Computed values

At the HSE level, a V_As defect in the vicinity of the interface between Al2O3 and the In-terminated (001) surface of InAs (8.2 Å into the InAs from interface 2, the lower cation-terminated (001) face of InAs against Al2O3, at a site bonded to 4 In) (remark: one site in one model; this method missed its lab check) shows an isotropic In-115 hyperfine coupling constant of the atom with the largest spin density, charge state +2 of 1483.1 MHz.

According to HSE, a P vacancy with added H near the interface of Al2O3 on In-terminated InP(001) (2.0 Å into the InP from interface 1, the upper cation-terminated (001) face of InP against Al2O3) (remark: one site in one model; this method missed its lab check) has an isotropic In-115 hyperfine coupling constant of the atom with the largest spin density, charge state +1 of 4629.0 MHz.

At the HSE level, In-for-As substitution near the interface of HfO2 with In-terminated InAs(001) (5.0 Å into the InAs from interface 2, the lower cation-terminated (001) face of InAs against HfO2, at a site bonded to 4 In) (remark: one site in one model; this method missed its lab check) shows an isotropic In-115 hyperfine coupling constant of the atom with the largest spin density, charge state +1 of -156.2 MHz.

According to HSE, interstitial H near the interface of Al2O3 on cation-terminated In0.5Ga0.5As(001) (0.1 Å into the amorphous Al2O3 from interface 1, the upper cation-terminated (001) face of In0.5Ga0.5As against Al2O3, bonded to 1 O at charge +1, bonded to 1 O at charge -1) (remark: one site in one model; the H stays a proton, with its electrons on the stack's own atoms; this method missed its lab check) has an isotropic In-115 hyperfine coupling constant of the atom with the largest spin density, charge state 0 of 6137.4 MHz.